| formula | system | functional | remark | slope of the formation energy with tensile biaxial strain in the (001) plane (charge +1, Fermi level at the valence band top) [meV/%] | slope of the formation energy with tensile strain under uniaxial stress along [100] (charge +1, Fermi level at the valence band top, minimum over orientations) [meV/%] | slope of the formation energy with tensile strain under uniaxial stress along [100] (charge +1, Fermi level at the valence band top, maximum over orientations) [meV/%] |
|---|---|---|---|---|---|---|
| α-quartz SiO$_{2}$ | S$_\text{O}$-Ge$_\text{Si}$ pair, lowest-energy configuration for each charge state | HSE06 | the supercell may bias an open shell's anisotropy; not checked against measurements | -46 | -52 | -7 |